Calculated properties

r2SCAN+rVV10 predicts that a surface O atom (bonded to 2 Hf, and to Zr of the adsorbate; 0.1 Å above the adsorbate-free surface's top heavy atom) beside the adsorbed product of the step ZrCp(NMe2)3 → Zr(C5H5)(NMe2)2* + NMe2* on bare, unpassivated (1̄11) surface of the monoclinic polymorph of HfO₂ (adsorbate coverage of 0.76 per nm²) (remark: the product may have lower forms) has a shortest O-Hf bond distance of 2.08 Å, a longest O–Hf bond of 2.29 Å and a d(O–Zr_ads) of 1.97 Å.